When SiHCl3(ads) → SiCl3(ads) + H(ads) on Si-terminated Mo5Si3(110) is calculated with RPBE//rev-vdW-DF2 (remark: the saddle is mainly another motion than the bond's breaking; the reactant is unbound in this method, so this means little), the activation energy (E_a) relative to the adsorbed reactant state is 0.22 eV. When a single Ru adatom on 1 ML pseudomorphic Ni/Co(0001) is calculated with transition-state theory on RPBE (remark: not checked against measurements; the added element's arrangement is assumed; only a scale, as the barrier is under 3 kT), the hopping rate per path in the easiest direction at 250 °C is 1.6e+11 s⁻¹ and the hopping rate per path in the easiest direction at 400 °C is 2.9e+11 s⁻¹. We ran PBE0-D3(BJ)/SMD//B3LYP-D4 with no outer waters on the aqueous conversion of [Pb(NH3)2(H2O)2]²⁺ (distorted seesaw, singlet) to [Pb(NH3)2(H2O)]²⁺ (trigonal pyramidal, singlet) (water in the balanced reaction taken as liquid) (remark: not checked against measurements) and found that its standard Gibbs energy change at 25 °C is 1.8 kJ mol⁻¹. We ran LC-ωPBE-D3(BJ)/SMD//B3LYP-D4 on the H2PO4⁻-induced splitting of the Si–N bond of the water-solvated silicon nitride cluster Si(NH2)2(OH)-NHSiH3 (microsolvated by 3 extra waters, 1 mol/L etchant, associative route) (remark: this method missed its lab check; ωB97M-V's Si-N barriers are far below those from measured etch rates) and found that its Gibbs free energy of activation ΔG‡ at 25 °C for the greatest climb from the reactants or any previously reached minimum is 40.4 kJ mol⁻¹ and its log10 of the pseudo-first-order Eyring rate constant per bond in s⁻¹ at 25 °C and 1 mol/L etchant is 5.7.